Sn3Y in Fm-3m, cubic, on the lattice of YCd3 / PW91 / average DOS within approximately ±0.2 eV of the Fermi level 0.737 states/eV per atom / elastic stiffness constant C11 29.62 GPa / elastic stiffness constant C12 151.4 GPa / elastic stiffness constant C44 15.92 GPa
TiLaO2S in P4/mmm, tetragonal, at 8 GPa / AM05 / average DOS within approximately ±0.2 eV of the Fermi level 0.348 states/eV per atom